Simulation summary

1. Mg$_{2}$AsI(11-20) surface (space group R3m), film 6.6 angstroms in thickness: HSE06 hybrid DFT (remark: doubtful: the cell's symmetry or starting geometry may have kept it from a lower structure) computed lowest direct band-gap energy E$_{dir}$ 2.004 eV
2. AlB$_{2}$N$_{2}$P (space group Cm), neutral aluminum vacancy (V$_{\mathrm{Al}}$), calculated in a cell of 36 atoms: r²SCAN+D3(BJ) (remark: doubtful) net spin magnetic moment per cell 0.333 μB, highest spin magnetic moment among all atomic sites 0.159 μB
3. ordered W$_{0.5}$Mo$_{0.5}$O$_{2}$ (space group Cm), two-dimensional (2D) nanosheet, layer count 2: PBE+D3(BJ) electron affinity 5.41 eV
4. HfWN$_{2}$ (space group P-6m2), neutral oxygen interstitial defect (O$_{\mathrm{i}}$), calculated in a cell of 36 atoms: BLYP electronic DOS in a window of about ±0.4 eV centered on the Fermi energy 0.167 states/eV per atom
5. Ge$_{2}$CO$_{2}$ (space group I-4m2), two-dimensional (2D) nanosheet, 1L: PBE+D3(BJ) ionization potential 7.54 eV
6. TiGeSi (space group Fdd2), Al substituting for Si, 1 in 12: PET-OMAD-S (machine-learned potential) ΔE$_{sub}$ 0.35 eV
7. YSc$_{3}$AlN$_{5}$ (space group R3m), neutral nitrogen self-interstitial (N$_{\mathrm{i}}$), calculated in a cell of 30 atoms: GGA-PBE (remark: doubtful: the moment doesn't fit the electron count, so bands are partly filled on this k-mesh) net spin magnetic moment per cell 0.680 μB, highest spin magnetic moment among all atomic sites 0.193 μB
8. InGaSSe (space group R3m), sheet, 2 layers: PBE+D3(BJ) cleavage energy 0.32 J/m²
9. TiSnS$_{2}$Se$_{2}$ (space group P3m1), arsenic at the sulfur position (As$_{\mathrm{S}}$) (next to 3 Sn), on 1 of 8 sublattice sites: r²SCAN+rVV10 (remark: doubtful: the moment doesn't fit the electron count, so bands are partly filled on this k-mesh) net spin magnetic moment per cell 0.778 μB, highest spin magnetic moment among all atomic sites 0.178 μB
10. VCoNiSi$_{3}$ (space group R3m): GGA-PBEsol electronic DOS in a window of about ±0.4 eV centered on the Fermi energy 0.544 states/eV per atom
11. MoCoGe (space group P31m), arsenic at the germanium position (As$_{\mathrm{Ge}}$) (next to 3 Co and 6 Mo), on 1 of 9 sublattice sites: GGA-PBE a-axis lattice constant 6.068 Å, cell length c 3.843 Å, avg. dopant–NN distance (9 neighbors) 2.536 Å, relative variation of the volume per atom -0.121 %
12. strontium gallium tantalate(100) surface (space group I4/m), film 11.1 angstroms in thickness: MACE-MPA-0+D3(BJ) (machine-learned potential) surface energy per unit area 1.44 J/m²
13. B2 TiRu (space group Pm-3m): LAK electronic DOS in a window of about ±0.4 eV centered on the Fermi energy 0.225 states/eV per atom
14. Bi$_{3}$SbTe$_{6}$, neutral antimony-on-bismuth antisite defect (Sb$_{\mathrm{Bi}}$) (site 3 of 3) in a sheet, calculated in a cell of 20 atoms: GGA-PBE ionization potential 5.25 eV
15. arsenopyrite iron arsenic sulfide(100) surface, film 15.6 angstroms in thickness: DFT-LDA (remark: doubtful) surface energy per unit area 1.42 J/m²
16. L10 PtPd(101) surface, film 13.5 angstroms in thickness: GGA-PBE work function Φ 5.42 eV
17. TaW (space group Cmmm), (010) surface, 11.5 Å film: PET-MAD-S 1.6 (machine-learned potential) surface energy per unit area 2.91 J/m²
18. PbSnSeTe(11-20) surface (space group R3m), film 8.8 angstroms in thickness: GGA-PBE (remark: doubtful: it includes the strain energy of another functional's geometry) surface energy per unit area 0.21 J/m²
19. NiAs-type PtSn(10-10) surface, film 7.1 angstroms in thickness: GGA-PBEsol electronic DOS in a window of about ±0.2 eV centered on the Fermi energy 0.514 states/eV per atom
20. boron subphosphide(10-11) surface (space group R-3m), film 9.5 angstroms in thickness: PET-OMat-S (machine-learned potential) surface energy per unit area 3.16 J/m²
21. cadmium chloride (space group R-3m), two-dimensional (2D) nanosheet, layer count 2: r2SCAN meta-GGA ionization potential 8.39 eV
22. trigonal Te (space group P3121), (10-11) surface, 14.8 Å film: GGA-PBE average distance from each atom to its closest neighbor 2.804 Å, film thickness t from the outermost nuclear positions 15.94 Å, closest atom–atom distance 2.654 Å
23. HfTa7C5 (space group R3m): MACE-MPA-0 (machine-learned potential) formation enthalpy -0.64 eV per atom
24. InAl2P2As (space group Imm2), (100) surface, 8.0 Å film: r²SCAN+D3(BJ) ionization potential 5.70 eV
25. Sn$_{2}$ZnO$_{3}$ (space group P2$_{1}$/m): PBE+D3(BJ) volume per atom 17.2 Å³/atom
26. magnesium oxide(001) surface (space group Pm-3n), film 3.8 angstroms in thickness: GGA-PBE work function Φ 3.99 eV [measured: MgO (Fm-3m): work function 4.4 eV]
27. ScSb3Se4Te2 (space group Cm), neutral Sb interstitial, 30-atom cell: r2SCAN meta-GGA computed gap between the highest occupied and lowest unoccupied levels 0.000 eV
28. MgSnBi₂ (space group #160), Sn-site Sb, 1 out of 7: GGA-PBE ΔE$_{sub}$ 0.21 eV
29. ordered In$_{0.8}$Al$_{0.2}$P(11-20) surface (space group R3m), film 6.1 angstroms in thickness: GGA-PBEsol ionization potential 5.33 eV
30. MgTiCo₆C₂ (space group #123), neutral Ti-on-Co antisite defect (site 1 of 3), 40-atom supercell, referenced to the pure elements: r2SCAN meta-GGA (remark: doubtful: it includes the strain energy of another functional's geometry) E$_{f}$ 0.86 eV
31. Sc$_{2}$Ga$_{2}$SiO$_{8}$ (space group C2/m), neutral oxygen vacancy (V$_{\mathrm{O}}$) (next to 3 Ga and 1 Sc), relative to the pure elements, supercell of 39 atoms: r2SCAN meta-GGA (remark: doubtful: it includes the strain energy of another functional's geometry) E$_{f}$ 5.28 eV
32. ordered CdS$_{0.5}$Se$_{0.5}$ (space group P-4m2), neutral selenium vacancy (V$_{\mathrm{Se}}$), calculated in a cell of 32 atoms: r2SCAN meta-GGA mean outward relaxation of the nearest neighbours around the defect -0.462 Å, maximum host-atom displacement 0.463 Å